First-principles data

The band of the rock of CH3 bonded to N (the 2nd highest in wavenumber of 3 such; 3 modes per cell) at the reacting site after the step Mg-O-H* + Hf(NMe2)4 → Mg-O-Hf(NMe2)3* + HNMe2 (earlier: MgCp2 binds at O-H and loses Cp as CpH, then H2O replaces the grafted group's Cp with OH, releasing CpH) on α-cristobalite SiO2(101) with 4.9 single silanols per nm² (1.6 nm² cell) was studied in DFT-PBEsol (remark: such values missed their lab check in r2SCAN+rVV10; the product may have lower forms), where its harmonic wavenumber (intensity-weighted mean) equals 1107 cm-1.